Computed values

With r2SCAN+rVV10, we obtain for CsTlI2Br6 in P-1 a formation energy of -0.7 eV per atom.

With DFT (r2SCAN), we obtain for In₄Co₁₂C₃ in P4/mmm, No. 123 a formation energy of 0.1 eV per atom.

With DFT (r2SCAN), we obtain for Al₄TaZr in F-43m, No. 216 a formation energy of -0.4 eV per atom.

With DFT (r2SCAN), we obtain for AlGa₂PtLa in Imm2, No. 44 a formation energy of -0.9 eV per atom.